DFT results

Task: estimate the one-shot HSE06 on r2SCAN+rVV10 orbitals and geometries result for the 6-cation-layer free-standing (001) slab of C2/m θ-Al2O3 (indexing cell 11.8 × 2.9 × 5.6 Å, surface cell 2×1, H2O coverage per face: 1 per 34 Å²) (remark: the same calculation in r2SCAN+rVV10 missed its lab check).
Answer: energy change from the bare film (per H2O taken up, negative if favorable) -2.362 eV

Q: What does LDA on r2SCAN+rVV10 geometries give for a free-standing (010) film of 6 cation layers cut from polar orthorhombic (Pca21) Hf0.5Zr0.5O2 (polar axis c, Hf and Zr in alternate planes, with 3 H2O taken up on each face per 27 Å² cell) (remark: the same calculation in r2SCAN+rVV10 missed its lab check; the bare film is only metastable)?
A: The energy change from the bare film (per H2O taken up, negative if favorable) is -1.697 eV.

Task: estimate the HSE06 on r2SCAN+rVV10 geometries result for a substrate-free HfO2 film 2 cation layers thick, cut parallel to the (001) plane of the tetragonal P42/nmc crystal (planes indexed using lattice constants 3.6, 3.6, 5.2 Å, after adsorption of 2 H2O on each face of the 25 Å² cell) (remark: the same calculation in r2SCAN+rVV10 missed its lab check; it may have no barrier to the lower form; the bare film was held to its symmetry; only metastable).
Answer: energy change from the bare film (per H2O taken up, negative if favorable) -0.853 eV

Task: estimate the one-shot HSE06 on r2SCAN+rVV10 orbitals and geometries result for a slab model of the orthorhombic Pca21 ZrO2 (010) surface (free-standing, 6 cation layers) (polar axis [001], replacements of 3 O by 2 N, 1 per side per 27 Å² cell) (remark: not checked against measurements; the bare film is only metastable).
Answer: energy change from the bare film (per 3 O replaced by 2 N, taking up NH3 and giving off H2O, negative if favorable) 4.477 eV and change in ionisation energy from the bare film (from the bulk band edge, mean of both faces) -1.63 eV